{"compound": "antiperovskite SnSr3O", "space_group": "No. 221", "system": "no spin", "method": "r2SCAN meta-GGA", "E_form [eV/atom]": -1.7}